DFT results

compound & space group & method & remark & result \\
\hline
Ge1 O4 Sc2 & Fd$\bar{3}$m, no. 227 & GGA-PBEsol & doubtful: the cell is unstable against strain in DFT & Hill shear modulus 15.15 GPa; VRH Young's modulus 43.88 GPa; elastic stiffness c11 192.5 GPa; elastic stiffness c12 115.2 GPa; elastic stiffness c44 7.12 GPa; ν (Hill average) 0.448 \\
Ba2 O6 Pb1 Zr1 & C2/m, no. 12 & HSE & - & absorption edge at α = 10 μm⁻¹ 4.577 eV; reflectivity at 589 nm 12.91 %; refractive index n (λ = 589 nm) 2.121; imaginary refractive index (589 nm) 0.000; refractive index n (λ = 193 nm) 2.486; imaginary refractive index (193 nm) 0.144 \\